1. near-interfacial O_i defect in an a-HfO2/a-In2O3 stack, 5.0 Å into the amorphous In2O3 from interface 2, bonded to 2 In + 1 O at charge +2, bonded to 3 In at charge -2: TASK (remark: one site in one model; a metastable level in HSE06; the glass itself may hold the carrier; includes a wider rearrangement of the stack; the defect moves or rebonds away from this site; not converged with the cell's size; its depth differs with its charge; the same calculation in HSE06 missed its lab check) transition level above valence band of amorphous In2O3 (+1/0) 0.36 eV